DFT results

HISS run on Sr2CaSnTe4 (space group P2/m) finished: calculated band gap = 2.48 eV
PBEsol run on MgIn2PbCl6 (space group R3) finished: calculated smallest direct gap = 3.148 eV
HSE06 run on In₄NP₂Bi (space group Pmm2) finished: calculated band gap = 0.00 eV
r2SCAN run on WHf3S8 (space group P-6m2) (remark: doubtful: it includes the strain energy of another functional's geometry) finished: formation energy = -1.35 eV per atom